Within r2SCAN, NiO$_2$ (nickel dioxide) in Fm$\bar{3}$m, cubic (remark: doubtful: it includes the strain energy of another functional's geometry) is found to have an E − E(P$\bar{3}$m1) of 520.0 meV atom⁻¹.
MgTe (magnesium telluride) in Fm$\bar{3}$m, cubic was studied in PET-OMat-S+D3(BJ) (machine-learned potential), where its E − E(P$\bar{3}$m1) equals -81.53 meV atom⁻¹.